With rev-vdW-DF2, we obtain for the band of the Si-H stretch of SiH bonded to three Si (3 modes per cell) at the reacting site before the step SiHCl3(g) → SiCl3* + H* (at two bonded surface atoms (bare Si and bare Si)) on otherwise H-saturated Si(110) surface (supercell cross-section 1.3 nm²) (remark: not checked against measurements) an absolute IR intensity A per cell (E-field perpendicular to the surface) of 30 km/mol.